scalar-relativistic r2SCAN gives a pair of neutral He and Pt atoms in vacuum (lowest-energy state found, separate α and β spatial orbitals) an expectation value of S² at a separation of 0.1 Å of 0.00, an expectation value of S² at a separation of 0.125 Å of 0.00, an expectation value of S² at a separation of 0.15 Å of 0.00, an expectation value of S² at a separation of 0.2 Å of 0.00, an expectation value of S² at a separation of 0.25 Å of 0.00 and an expectation value of S² at a separation of 0.3 Å of 0.00.
scalar-relativistic r2SCAN predicts that a pair of neutral Al and Ba atoms in vacuum (lowest-energy state found, separate α and β spatial orbitals) has an expectation value of S² at a separation of 2 Å of 0.78, an expectation value of S² at a separation of 2.2 Å of 0.78, an expectation value of S² at a separation of 2.4 Å of 3.76 and an expectation value of S² at a separation of 2.6 Å of 3.75.
scalar-relativistic r2SCAN gives a pair of neutral Be and Sb atoms in vacuum (lowest-energy state found, separate α and β spatial orbitals) an expectation value of S² at a separation of 0.125 Å of 0.75, an expectation value of S² at a separation of 0.15 Å of 0.75, an expectation value of S² at a separation of 0.2 Å of 0.75, an expectation value of S² at a separation of 0.25 Å of 0.75, an expectation value of S² at a separation of 0.3 Å of 0.75 and an expectation value of S² at a separation of 0.35 Å of 0.75.
scalar-relativistic r2SCAN predicts that a pair of neutral Li and Rh atoms in vacuum (lowest-energy state found, separate α and β spatial orbitals) has an expectation value of S² at a separation of 0.35 Å of 0.00, an expectation value of S² at a separation of 0.4 Å of 0.00, an expectation value of S² at a separation of 0.45 Å of 0.00, an expectation value of S² at a separation of 0.5 Å of 0.00, an expectation value of S² at a separation of 0.6 Å of 0.00 and an expectation value of S² at a separation of 0.7 Å of 0.00.
scalar-relativistic r2SCAN predicts that a pair of neutral Sc and Y atoms in vacuum (lowest-energy state found, separate α and β spatial orbitals) has an expectation value of S² at a separation of 0.6 Å of 2.01, an expectation value of S² at a separation of 0.7 Å of 0.00, an expectation value of S² at a separation of 0.8 Å of 2.01, an expectation value of S² at a separation of 0.9 Å of 2.01, an expectation value of S² at a separation of 1 Å of 6.01 and an expectation value of S² at a separation of 1.1 Å of 6.01.
scalar-relativistic r2SCAN gives a pair of neutral Rb and Hf atoms in vacuum (lowest-energy state found, separate α and β spatial orbitals) an expectation value of S² at a separation of 0.8 Å of 0.76, an expectation value of S² at a separation of 0.9 Å of 0.76, an expectation value of S² at a separation of 1 Å of 0.75, an expectation value of S² at a separation of 1.1 Å of 0.75, an expectation value of S² at a separation of 1.2 Å of 0.75 and an expectation value of S² at a separation of 1.3 Å of 3.76.
scalar-relativistic r2SCAN predicts that a pair of neutral Mg and S atoms in vacuum (lowest-energy state found, separate α and β spatial orbitals) has an expectation value of S² at a separation of 0.125 Å of 1.00, an expectation value of S² at a separation of 0.15 Å of 1.00, an expectation value of S² at a separation of 0.2 Å of 2.01, an expectation value of S² at a separation of 0.25 Å of 2.01, an expectation value of S² at a separation of 0.3 Å of 1.43 and an expectation value of S² at a separation of 0.35 Å of 6.01.
scalar-relativistic r2SCAN gives a pair of neutral Fe and Ni atoms in vacuum (lowest-energy state found, separate α and β spatial orbitals) an expectation value of S² at a separation of 1.2 Å of 2.12, an expectation value of S² at a separation of 1.3 Å of 6.03, an expectation value of S² at a separation of 1.4 Å of 6.04, an expectation value of S² at a separation of 1.5 Å of 6.05, an expectation value of S² at a separation of 1.6 Å of 6.05 and an expectation value of S² at a separation of 1.8 Å of 6.08.